Calculated properties

1. Sr2ScRuO6 in R-3, neutral Ru on the Sr site (Ru_Sr), 30-atom simulation cell, with respect to the elemental phases: SevenNet-0 (machine-learned potential) (remark: not the ground state) formation energy 6.31 eV
2. ordered Cd0.25Zn0.75Te in P1, neutral Cd on the Zn site (Cd_Zn) (site 2 of 3), 32-atom simulation cell, with respect to the elemental phases: PET-OMat-S (machine-learned potential) formation energy 0.03 eV